Calculated properties

- methyl-terminated amorphous SiO$_2$ with residual OH (2.8 Si-CH$_3$ and 1.4 OH per nm²), a model of SiOCH, H2 adsorbed on a full inhibitor layer of hexamethyldisilazane (bound by SiMe3(NHSiMe3) + H* → SiC3H9* + SiC3H11N; 0.7 per nm²), 1.45 nm² supercell: optB88-vdW//r2SCAN+rVV10 (remark: r2SCAN+rVV10 missed its lab check on layers' densities and losses; one patch of a glass that a learned potential made; the slab may have a lower form) non-dissociative adsorption energy (negative if bound) -0.11 eV
- bare W(110), MoCl5 adsorbed on a full inhibitor layer of 1,2,4-triazole (bound by triazole → C2H3N3*; 2.7 per nm²), 1.48 nm² cell: optB88-vdW//r2SCAN+rVV10 (remark: not checked against measurements; the inhibitors move aside, over an unknown barrier) non-dissociative adsorption energy (negative if bound) -2.26 eV